First-principles data

| Formula | System | Theory | Remark | Result |
|---|---|---|---|---|
| CH3OH* → CH2OH* + H* on Rh(211) precovered with 5.6 Cl/nm² | in-plane cell area 1.07 nm² | harmonic transition-state theory on r2SCAN+rVV10//rev-vdW-DF2 | the same calculation in rev-vdW-DF2 missed its lab check on clean surfaces' barriers; the barrier may be too high, as the path starts above the reactants' lowest state; the slab's lower magnetic state isn't used | log10 of the forward rate constant in s⁻¹ (200 °C) 5.6; log10 of the forward rate constant in s⁻¹ (300 °C) 6.8; log10 of the forward rate constant in s⁻¹ (400 °C) 7.7; log10 of the backward rate constant in s⁻¹ (300 °C, per site at unit coverages) 8.5 |
| the reaction Mo(CH2CHCH2)Cp(CO)2* + O* → MoCp(CO)2* + CH2CH(CH2)O* on Mo(321) | - | harmonic transition-state theory on rev-vdW-DF2 | this method missed its lab check on barriers; an adsorbate's ring lies on the surface, and has nearly left its metal; the path may rise further; the barrier may be far too high, as the path may not begin at the reactant's lowest pose; only an estimate, as no saddle converged | log10 of the forward rate constant in s⁻¹ (200 °C, per site at unit coverages) -6.3; log10 of the forward rate constant in s⁻¹ (300 °C, per site at unit coverages) -2.8; log10 of the forward rate constant in s⁻¹ (400 °C, per site at unit coverages) -0.4 |
| bond-breaking step CH3CH2I* → C2H5* + iodine adatom on iridium (111) with a preadsorbed CO density of 7.8 nm⁻² | in-plane cell area 1.03 nm² | harmonic transition-state theory on RPBE//rev-vdW-DF2 | the layer rearranges into a higher form than its reference, and a lower one may exist; the barrier may be too high, as the path starts above the reactants' lowest state; further bonds break past the saddle; the reactant is unbound in this method, so this means little | log10 of the forward rate constant in s⁻¹ (200 °C) -1.5; log10 of the forward rate constant in s⁻¹ (300 °C) 0.9; log10 of the forward rate constant in s⁻¹ (400 °C) 2.6 |
| NiCl2* dissociation to NiCl* and Cl* on the Al/Ni-terminated NiAl(110) surface at a preadsorbed CH3 coverage of 7.5 nm⁻² | in-plane cell area 0.94 nm² | harmonic transition-state theory on optB88-vdW//rev-vdW-DF2 | the same calculation in rev-vdW-DF2 missed its lab check on clean surfaces' barriers; the layer rearranges into a higher form than its reference, and a lower one may exist; the layer has a lower arrangement that the search missed; the saddle has no imaginary mode on a rigid slab; the barrier may be too low, as DFT didn't follow the whole path | log10 of the forward rate constant in s⁻¹ (200 °C) 6.3; log10 of the forward rate constant in s⁻¹ (300 °C) 7.4; log10 of the forward rate constant in s⁻¹ (400 °C) 8.2 |
| (CH3)3CNH2* → (CH3)3CNH* + H* on Hf/N-terminated HfN(100) | - | harmonic transition-state theory on RPBE//rev-vdW-DF2 | the barrier may be too low, as DFT didn't follow the whole path | log10 of the forward rate constant in s⁻¹ (200 °C) 2.6; log10 of the forward rate constant in s⁻¹ (300 °C) 4.3; log10 of the forward rate constant in s⁻¹ (400 °C) 5.5; log10 of the backward rate constant in s⁻¹ (300 °C, per site at unit coverages) -2.7; log10 of the reaction probability per collision from the gas (300 °C) -10.7 |
| reaction RuCp2* + O* → Ru(cyclo[CCHCHCHCH])(Cp)* + OH* on Ru(10-15) precovered with 8.9 O per nm² | in-plane cell area 1.69 nm² | harmonic transition-state theory on RPBE//rev-vdW-DF2 | the layer rearranges into a higher form than its reference, and a lower one may exist; an adsorbate's ring lies on the surface, and has nearly left its metal; the layer rearranges into a lower form than its reference; the layer has a lower arrangement that the search missed; the barrier may be far too high, as the path may not begin at the reactant's lowest pose; the search may have missed a lower arrangement of the layer; may be too fast, as any rise to the separated fragments isn't counted | log10 of the forward rate constant in s⁻¹ (200 °C, per site at unit coverages) 2.2; log10 of the forward rate constant in s⁻¹ (300 °C, per site at unit coverages) 4.0; log10 of the forward rate constant in s⁻¹ (400 °C, per site at unit coverages) 5.3 |
| the reaction Al(CH3CH(CH2)CH3)* + H* → Al* + CH3CH(CH3)CH3* on Al/Ru-terminated RuAl(110) | - | harmonic transition-state theory on optB88-vdW//rev-vdW-DF2 | the same calculation in rev-vdW-DF2 missed its lab check on barriers | log10 of the forward rate constant in s⁻¹ (200 °C, per site at unit coverages) -5.0; log10 of the forward rate constant in s⁻¹ (300 °C, per site at unit coverages) -1.9; log10 of the forward rate constant in s⁻¹ (400 °C, per site at unit coverages) 0.4; log10 of the backward rate constant in s⁻¹ (300 °C, per site at unit coverages) 0.3 |
| Co(CH2CHCH2)(CO)3* → Co(CO)3* + CH2CHCH2* on Si/CoSi2(111) (Si-terminated substrate, 16.1 added Si/nm²) | in-plane cell area 1.49 nm² | harmonic transition-state theory on RPBE//rev-vdW-DF2 | may be too fast, as any rise to the separated fragments isn't counted | log10 of the forward rate constant in s⁻¹ (200 °C) -1.4; log10 of the forward rate constant in s⁻¹ (300 °C) 1.2; log10 of the forward rate constant in s⁻¹ (400 °C) 3.1; log10 of the reaction probability per collision from the gas (300 °C) -17.1 |